DFT results

Rb$_2$K$_4$S$_3$ (C2/m) | r2SCAN | net magnetic moment μ: 0.00 μB/atom
Tl$_2$BaHgF$_6$ (R3) | PBEsol | net magnetic moment μ: 0.00 μB/atom